triclinic Ca3As2O6 (No. 2) was studied in r2SCAN, where its computed band gap equals 3.90 eV.

orthorhombic TiCu2Te3 (No. 21) was studied in r²SCAN+rVV10, where its mass per unit volume equals 5.96 g/cm^3 and its energy of cohesion equals 3.87 eV atom⁻¹.